Relaxed structures from a DFT study of Co on Si's site at the 30° Shockley partial in Si (Fd-3m)

They can include metastable forms and reference structures, such as a clean host or a free molecule. Learned potentials proposed many of the starting structures, and made any amorphous part.

The defect in the dipole's cell (CoSi575, charge -2, net moment 1 μB), relaxed in r2SCAN:
576
Lattice="20.5541 -18.8822 0.9265 19.5229 18.8822 -0.7957 0 0 15.3992" pbc="T T T"
Si 11.99 9.031 -0.316
Si 27.565 9.813 -0.273
Si 25.379 6.653 -0.188
Si 25.361 9.003 -0.192
Si 14.232 9.811 -0.202
Si 14.257 12.179 -0.182
Si 16.551 3.53 -0.081
Si 23.233 3.514 -0.082
Si 16.499 5.887 -0.149
Si 23.169 5.864 -0.129
Si 18.726 6.665 -0.123
Si 18.706 9.022 -0.139
Si 20.931 9.802 -0.138
Si 20.939 12.16 -0.109
Si 23.159 12.944 -0.136
Si 16.5 12.954 -0.118
Si 23.195 15.302 -0.068
Si 21.02 2.735 -0.042
Si 16.558 15.314 -0.046
Si 18.801 16.107 -0.02
Si 12.38 -0.413 0.145
Si 18.916 -0.393 0.089
Si 14.551 0.387 0.073
Si 21.12 0.381 0.074
Si 19.055 -2.747 0.191
Co 25.735 -0.265 0.18
Si 23.62 -3.451 0.251
Si 12.423 -2.781 0.269
Si 25.816 -2.496 0.337
Si 28.083 -6.647 0.412
Si 10.287 -6.04 0.433
Si 10.285 -3.731 0.437
Si 30.324 -3.44 0.442
Si 30.322 -5.83 0.506
Si 8.048 -6.736 0.551
Si 5.878 -2.776 0.669
Si 32.594 -2.718 0.824
Si 5.952 -0.394 0.848
Si 3.788 0.41 0.938
Si 39.55 -0.407 1.063
Si 37.358 0.397 1.112
Si 4.063 2.766 1.162
Si 6.331 3.534 1.244
Si 32.8 -0.374 1.265
Si 6.375 5.9 1.322
Si 33.097 3.598 1.418
Si 33.125 5.937 1.468
Si 8.625 6.653 1.522
Si 30.887 2.854 1.624
Si 28.685 6.687 1.589
Si 28.682 9.03 1.62
Si 10.875 9.844 1.582
Si 9.185 -0.627 1.718
Si 10.948 2.694 1.684
Si 26.519 3.473 1.741
Si 26.494 5.839 1.714
Si 13.135 5.879 1.684
Si 15.356 9.03 1.737
Si 24.254 9.789 1.742
Si 24.393 0.264 1.849
Si 24.325 2.649 1.827
Si 13.173 3.515 1.766
Si 19.841 5.876 1.812
Si 15.367 6.667 1.76
Si 22.061 6.656 1.795
Si 22.037 9.009 1.784
Si 17.589 9.809 1.782
Si 24.254 12.139 1.77
Si 17.606 12.169 1.81
Si 19.837 12.952 1.826
Si 28.786 -0.398 1.86
Si 17.679 2.742 1.868
Si 19.897 3.522 1.87
Si 19.888 15.31 1.897
Si 22.114 16.106 1.88
Si 15.596 -0.401 2.049
Si 22.196 -0.398 2.035
Si 11.245 0.366 2.041
Si 17.8 0.389 2.014
Si 17.96 -16.115 2.088
Si 20.186 -15.317 2.074
Si 20.239 -12.959 2.149
Si 20.182 -3.536 2.125
Si 15.727 -2.756 2.135
Si 22.391 -2.747 2.131
Si 15.814 -12.162 2.198
Si 22.468 -12.171 2.169
Si 15.82 -9.813 2.227
Si 22.489 -9.81 2.2
Si 18.035 -9.027 2.193
Si 18.017 -6.675 2.184
Si 24.714 -6.662 2.229
Si 13.569 -5.912 2.244
Si 20.232 -5.888 2.176
Si 13.529 -3.557 2.196
Si 26.895 -3.528 2.216
Si 30.849 0.596 2.24
Si 11.38 -9.078 2.342
Si 24.719 -9.025 2.25
Si 26.948 -5.882 2.32
Si 9.17 -2.888 2.328
Si 29.119 -2.706 2.302
Si 29.198 -9.846 2.408
Si 11.373 -6.738 2.368
Si 31.447 -6.656 2.464
Si 6.942 -5.962 2.495
Si 6.962 -3.623 2.544
Si 33.697 -5.902 2.66
Si 33.742 -3.537 2.732
Si 7.256 0.365 2.697
Si 36.01 -2.773 2.813
Si 2.718 -0.406 2.856
Si 0.528 0.4 2.905
Si 36.278 -0.416 3.028
Si 34.108 0.382 3.113
Si 7.476 2.707 3.152
Si 34.188 2.761 3.293
Si 32.017 6.705 3.413
Si 9.746 3.435 3.54
Si 29.772 3.695 3.517
Si 9.751 5.827 3.482
Si 29.777 6.006 3.527
Si 11.991 9.031 3.535
Si 11.987 6.65 3.582
Si 25.391 6.646 3.648
Si 27.578 9.797 3.573
Si 14.316 2.734 3.734
Si 27.633 2.736 3.678
Si 23.239 3.5 3.748
Si 16.493 5.882 3.703
Si 23.179 5.858 3.714
Si 18.721 6.663 3.728
Si 18.705 9.021 3.709
Si 25.367 9.001 3.652
Si 14.23 9.815 3.65
Si 20.931 9.804 3.711
Si 14.251 12.185 3.672
Si 20.945 12.161 3.739
Si 23.169 12.946 3.711
Si 16.494 12.955 3.737
Si 27.653 0.365 3.776
Si 21.021 2.739 3.809
Si 16.542 3.524 3.772
Si 16.548 15.315 3.812
Si 23.217 15.305 3.776
Si 18.788 16.107 3.835
Si 18.925 -0.396 3.95
Si 25.463 -0.406 3.871
Si 21.114 0.388 3.944
Si 21.274 -16.113 3.992
Si 16.874 -15.316 4.036
Si 23.516 -15.318 4.02
Si 19.056 -2.75 4.039
Si 14.437 0.384 3.957
Si 16.913 -12.96 4.105
Si 23.575 -12.957 4.096
Si 19.133 -12.171 4.083
Si 19.145 -9.814 4.115
Si 21.368 -9.028 4.123
Si 21.353 -6.672 4.111
Si 16.902 -5.894 4.11
Si 23.578 -5.889 4.141
Si 16.85 -3.541 4.061
Si 23.526 -3.533 4.078
Si 12.416 -2.778 4.127
Si 25.75 -2.742 4.114
Si 12.225 -0.431 4.051
Si 25.817 -12.18 4.165
Si 12.504 -9.845 4.238
Si 25.843 -9.812 4.189
Si 14.709 -9.035 4.162
Si 14.692 -6.685 4.157
Si 28.086 -9.037 4.311
Si 28.092 -6.661 4.264
Si 10.243 -5.923 4.29
Si 10.226 -3.56 4.3
Si 30.34 -3.45 4.281
Si 8.045 -6.737 4.401
Si 30.33 -5.838 4.353
Si 5.92 -2.794 4.511
Si 6.133 -0.431 4.635
Si 32.624 -2.737 4.655
Si 3.927 0.393 4.741
Si 30.911 0.601 4.695
Si 39.492 -0.406 4.948
Si 32.97 -0.402 5.012
Si 37.3 0.396 5.008
Si 4.082 2.758 5.001
Si 6.345 3.523 5.078
Si 33.121 3.606 5.24
Si 6.383 5.893 5.164
Si 30.919 2.854 5.349
Si 33.133 5.943 5.314
Si 8.63 6.649 5.37
Si 10.874 9.845 5.433
Si 10.92 2.68 5.55
Si 13.125 5.868 5.537
Si 28.689 6.711 5.49
Si 28.684 9.048 5.495
Si 28.949 -0.364 5.647
Si 13.157 3.5 5.621
Si 26.536 3.525 5.611
Si 26.494 5.88 5.577
Si 15.36 6.66 5.611
Si 22.064 6.653 5.638
Si 15.354 9.024 5.585
Si 22.037 9.007 5.63
Si 17.589 9.805 5.631
Si 24.254 9.785 5.588
Si 24.251 12.136 5.622
Si 17.682 2.744 5.716
Si 24.335 2.73 5.697
Si 19.899 3.527 5.72
Si 19.843 5.88 5.66
Si 17.61 12.164 5.656
Si 19.841 12.952 5.671
Si 19.896 15.31 5.738
Si 22.125 16.107 5.72
Si 24.449 0.376 5.834
Si 17.951 -16.116 5.946
Si 20.179 -15.316 5.931
Si 15.619 -0.402 5.864
Si 22.244 -0.398 5.878
Si 17.809 0.391 5.85
Si 20.234 -12.958 6.002
Si 15.82 -12.158 6.044
Si 22.464 -12.169 6.022
Si 18.037 -9.024 6.045
Si 18.016 -6.671 6.039
Si 20.233 -5.887 6.031
Si 13.534 -3.559 6.046
Si 20.179 -3.532 5.979
Si 15.731 -2.756 5.979
Si 22.396 -2.752 5.988
Si 11.089 0.347 5.993
Si 15.821 -9.809 6.077
Si 22.487 -9.808 6.052
Si 24.721 -9.025 6.103
Si 24.715 -6.662 6.082
Si 13.575 -5.912 6.087
Si 26.909 -3.503 6.077
Si 29.148 -2.689 6.129
Si 11.384 -9.075 6.168
Si 11.378 -6.738 6.17
Si 26.95 -5.871 6.159
Si 29.2 -9.851 6.261
Si 31.443 -6.654 6.319
Si 6.937 -5.966 6.349
Si 9.144 -2.877 6.306
Si 6.944 -3.628 6.422
Si 33.691 -5.897 6.518
Si 33.731 -3.529 6.597
Si 35.995 -2.765 6.672
Si 2.78 -0.405 6.651
Si 0.589 0.4 6.712
Si 7.091 0.394 6.651
Si 36.158 -0.4 6.919
Si 9.14 -0.624 6.963
Si 33.951 0.418 7.017
Si 7.446 2.726 7.023
Si 34.155 2.781 7.15
Si 9.743 5.831 7.338
Si 32.025 6.712 7.262
Si 9.73 3.442 7.397
Si 29.842 3.543 7.354
Si 29.825 5.902 7.371
Si 11.983 6.65 7.432
Si 11.991 9.029 7.384
Si 27.566 9.817 7.426
Si 27.653 2.758 7.536
Si 25.382 6.66 7.509
Si 25.361 9.009 7.505
Si 14.232 9.81 7.498
Si 14.258 12.178 7.517
Si 27.843 0.411 7.609
Si 14.329 2.735 7.58
Si 16.549 3.531 7.621
Si 23.231 3.521 7.621
Si 16.499 5.888 7.552
Si 23.171 5.874 7.568
Si 18.725 6.667 7.578
Si 18.706 9.024 7.56
Si 20.93 9.806 7.558
Si 20.939 12.162 7.589
Si 23.16 12.944 7.562
Si 16.501 12.953 7.581
Si 23.195 15.302 7.63
Si 21.02 2.739 7.658
Si 16.562 15.313 7.652
Si 18.804 16.107 7.678
Si 21.288 -16.113 7.835
Si 12.375 -0.413 7.85
Si 18.92 -0.395 7.799
Si 25.626 -0.388 7.751
Si 14.545 0.388 7.783
Si 21.129 0.385 7.789
Si 16.858 -15.318 7.89
Si 23.528 -15.319 7.861
Si 23.581 -12.959 7.941
Si 19.13 -12.17 7.935
Si 16.846 -3.535 7.914
Si 23.536 -3.523 7.935
Si 19.055 -2.748 7.895
Si 16.907 -12.959 7.957
Si 25.823 -12.185 8.01
Si 19.147 -9.812 7.966
Si 25.844 -9.815 8.039
Si 14.706 -9.034 8.013
Si 21.371 -9.024 7.975
Si 14.685 -6.684 8.01
Si 21.359 -6.666 7.963
Si 16.896 -5.889 7.963
Si 23.586 -5.882 7.995
Si 12.424 -2.781 7.971
Si 25.765 -2.737 7.976
Si 12.493 -9.824 8.089
Si 28.084 -6.647 8.118
Si 10.288 -6.04 8.133
Si 10.285 -3.731 8.137
Si 30.324 -3.436 8.141
Si 28.083 -9.03 8.158
Si 30.323 -5.829 8.205
Si 8.048 -6.733 8.25
Si 5.878 -2.776 8.368
Si 32.6 -2.717 8.52
Si 5.95 -0.394 8.547
Si 3.787 0.411 8.638
Si 39.558 -0.406 8.757
Si 37.37 0.399 8.802
Si 4.062 2.767 8.862
Si 6.33 3.535 8.945
Si 32.836 -0.374 8.953
Si 6.375 5.901 9.024
Si 33.114 3.607 9.118
Si 33.134 5.946 9.169
Si 8.624 6.655 9.223
Si 30.903 2.88 9.323
Si 28.698 6.711 9.297
Si 28.687 9.049 9.323
Si 10.875 9.843 9.28
Si 9.182 -0.627 9.419
Si 10.948 2.693 9.385
Si 13.134 5.88 9.383
Si 26.502 5.889 9.424
Si 15.356 9.031 9.437
Si 24.254 9.793 9.442
Si 13.172 3.516 9.466
Si 26.548 3.537 9.472
Si 19.843 5.878 9.511
Si 15.366 6.668 9.461
Si 22.059 6.666 9.492
Si 22.035 9.016 9.479
Si 17.589 9.81 9.482
Si 24.254 12.142 9.469
Si 17.606 12.17 9.51
Si 19.837 12.952 9.525
Si 28.835 -0.368 9.621
Si 17.682 2.743 9.567
Si 24.348 2.741 9.55
Si 19.9 3.523 9.574
Si 19.888 15.31 9.597
Si 22.114 16.105 9.58
Si 22.291 -0.386 9.71
Si 11.24 0.366 9.743
Si 17.813 0.391 9.724
Si 24.505 0.39 9.689
Si 17.963 -16.114 9.786
Si 20.188 -15.316 9.774
Si 20.24 -12.957 9.849
Si 20.192 -3.524 9.83
Si 15.732 -2.753 9.839
Si 22.412 -2.74 9.848
Si 15.604 -0.399 9.753
Si 15.821 -12.155 9.898
Si 22.47 -12.17 9.87
Si 15.825 -9.806 9.928
Si 22.489 -9.809 9.903
Si 18.04 -9.02 9.895
Si 18.023 -6.666 9.886
Si 24.712 -6.66 9.94
Si 13.573 -5.907 9.945
Si 20.241 -5.879 9.882
Si 13.533 -3.553 9.897
Si 30.907 0.619 9.91
Si 11.387 -9.069 10.043
Si 24.721 -9.024 9.954
Si 26.943 -5.866 10.019
Si 26.897 -3.499 9.958
Si 9.17 -2.888 10.028
Si 29.13 -2.695 10.002
Si 29.197 -9.842 10.112
Si 11.377 -6.73 10.069
Si 31.449 -6.657 10.163
Si 6.942 -5.962 10.195
Si 6.961 -3.622 10.244
Si 33.699 -5.903 10.358
Si 33.747 -3.538 10.43
Si 7.253 0.365 10.397
Si 36.016 -2.772 10.509
Si 2.716 -0.406 10.556
Si 0.526 0.401 10.607
Si 36.305 -0.417 10.719
Si 34.144 0.381 10.801
Si 7.475 2.707 10.852
Si 34.196 2.762 10.996
Si 32.026 6.714 11.115
Si 9.745 3.435 11.24
Si 29.788 3.708 11.222
Si 9.75 5.828 11.181
Si 29.787 6.017 11.232
Si 11.991 9.032 11.235
Si 11.987 6.651 11.281
Si 14.23 9.816 11.35
Si 27.581 9.803 11.278
Si 14.318 2.735 11.432
Si 27.65 2.764 11.399
Si 16.494 5.883 11.401
Si 23.178 5.883 11.412
Si 18.721 6.664 11.428
Si 25.392 6.666 11.361
Si 18.705 9.021 11.409
Si 25.367 9.015 11.356
Si 20.931 9.804 11.411
Si 14.251 12.186 11.373
Si 20.945 12.162 11.438
Si 23.168 12.946 11.412
Si 16.494 12.956 11.437
Si 27.71 0.398 11.529
Si 21.032 2.74 11.505
Si 16.544 3.525 11.471
Si 23.236 3.536 11.471
Si 16.548 15.316 11.512
Si 23.216 15.305 11.476
Si 18.788 16.107 11.535
Si 18.983 -0.386 11.639
Si 21.198 0.391 11.649
Si 21.274 -16.112 11.692
Si 16.879 -15.313 11.735
Si 23.516 -15.316 11.721
Si 19.074 -2.74 11.749
Si 25.52 -0.347 11.715
Si 14.438 0.385 11.655
Si 16.918 -12.956 11.805
Si 23.575 -12.955 11.798
Si 19.137 -12.166 11.783
Si 19.151 -9.807 11.817
Si 21.374 -9.018 11.825
Si 21.363 -6.659 11.817
Si 16.91 -5.886 11.812
Si 16.864 -3.533 11.763
Si 23.547 -3.509 11.803
Si 12.416 -2.777 11.827
Si 12.225 -0.43 11.751
Si 25.817 -12.175 11.866
Si 12.51 -9.837 11.939
Si 25.843 -9.805 11.894
Si 14.715 -9.028 11.863
Si 14.699 -6.678 11.858
Si 23.587 -5.869 11.852
Si 25.766 -2.699 11.861
Si 28.082 -9.02 12.009
Si 28.085 -6.636 11.976
Si 10.245 -5.92 11.991
Si 30.333 -5.837 12.049
Si 10.226 -3.558 12
Si 30.346 -3.452 11.988
Si 8.046 -6.732 12.103
Si 5.919 -2.795 12.212
Si 6.13 -0.431 12.336
Si 30.988 0.609 12.339
Si 32.633 -2.735 12.35
Si 3.923 0.393 12.443
Si 33.02 -0.407 12.697
Si 39.492 -0.405 12.652
Si 37.298 0.397 12.713
Si 4.081 2.758 12.701
Si 6.344 3.524 12.778
Si 33.124 3.609 12.941
Si 6.383 5.893 12.864
Si 30.929 2.847 13.049
Si 33.139 5.946 13.016
Si 8.629 6.653 13.067
Si 10.874 9.846 13.132
Si 10.921 2.68 13.248
Si 13.125 5.869 13.236
Si 28.693 6.71 13.196
Si 28.688 9.047 13.197
Si 29.082 -0.355 13.329
Si 13.158 3.501 13.32
Si 26.525 3.532 13.323
Si 26.498 5.881 13.281
Si 15.36 6.661 13.31
Si 22.063 6.657 13.343
Si 15.354 9.024 13.285
Si 22.036 9.009 13.331
Si 17.589 9.805 13.331
Si 24.253 9.788 13.293
Si 24.25 12.138 13.325
Si 17.686 2.744 13.412
Si 24.33 2.718 13.389
Si 19.903 3.523 13.419
Si 19.844 5.877 13.357
Si 17.61 12.165 13.356
Si 19.841 12.951 13.372
Si 19.895 15.309 13.439
Si 22.123 16.106 13.421
Si 17.828 0.391 13.532
Si 17.952 -16.114 13.647
Si 20.18 -15.314 13.631
Si 15.633 -0.4 13.551
Si 22.348 -0.35 13.602
Si 20.237 -12.955 13.702
Si 15.825 -12.153 13.744
Si 22.466 -12.162 13.723
Si 18.043 -9.016 13.746
Si 18.028 -6.661 13.74
Si 20.245 -5.868 13.736
Si 13.537 -3.558 13.744
Si 20.213 -3.51 13.685
Si 15.734 -2.754 13.677
Si 22.43 -2.708 13.718
Si 11.089 0.347 13.691
Si 15.827 -9.804 13.778
Si 22.492 -9.8 13.754
Si 24.724 -9.008 13.807
Si 24.725 -6.64 13.794
Si 13.576 -5.911 13.786
Si 29.161 -2.681 13.828
Si 24.583 0.405 13.754
Si 11.386 -9.073 13.869
Si 11.38 -6.736 13.87
Si 26.951 -5.823 13.87
Si 26.902 -3.436 13.855
Si 29.198 -9.845 13.957
Si 31.443 -6.654 14.019
Si 9.144 -2.877 14.006
Si 6.936 -5.965 14.051
Si 6.944 -3.627 14.123
Si 33.689 -5.896 14.218
Si 33.73 -3.527 14.298
Si 35.993 -2.764 14.372
Si 2.777 -0.405 14.354
Si 0.584 0.4 14.417
Si 7.092 0.394 14.351
Si 36.15 -0.399 14.626
Si 9.141 -0.624 14.662
Si 33.941 0.419 14.729
Si 7.447 2.725 14.722
Si 34.153 2.782 14.852
Si 9.743 5.833 15.035
Si 32.016 6.7 14.961
Si 9.731 3.444 15.095
Si 29.809 3.496 15.053
Si 29.819 5.867 15.069
Si 11.983 6.651 15.131
Si 27.82 0.281 15.168
Si 27.624 2.659 15.212
Si 14.331 2.735 15.278
Si 21.287 -16.113 15.535
Si 16.857 -15.317 15.59
Si 23.528 -15.319 15.56
Si 23.581 -12.958 15.64
Si 19.131 -12.166 15.635
Si 16.847 -3.536 15.611
Si 16.909 -12.958 15.657
Si 25.823 -12.184 15.709
Si 19.153 -9.806 15.665
Si 25.845 -9.813 15.737
Si 14.703 -9.039 15.713
Si 21.377 -9.01 15.674
Si 14.684 -6.687 15.709
Si 21.38 -6.647 15.663
Si 16.894 -5.891 15.661
Si 23.602 -5.828 15.697
Si 12.489 -9.833 15.788
Si 28.084 -9.027 15.854
